Calculated properties

H_i in amorphous InGaZnO₄, 6-site average, local environment 1 In + 1 Ga
functional: DFT-HSE06
remark: a learned potential made the glass; not checked against measurements; in r2SCAN it would probably ionise first at some sites
minimum one-step diffusion barrier for H hopping between metal neighbors in the -1 charge state: 0.90 eV